Computed values

crystal & case & method & remark & defect level (0/-1) above E$_V$ of 4H-SiC [eV] & defect level (-1/-2) above E$_V$ of 4H-SiC [eV] \\
\hline
C interstitial near the SiO$_2$/4H-SiC(11$\bar{2}$0) interface & 0.7 Å into the 4H-SiC from interface 2, bonded to 1 C + 3 Si at charge +2, bonded to 1 C + 3 Si at charge -2 & HISS & one site in one model; a metastable level in HSE06; includes a wider rearrangement of the stack; the defect moves or rebonds away from this site; not converged with the cell's size; the same calculation in HSE06 missed its lab check & 3.25 & 2.52 \\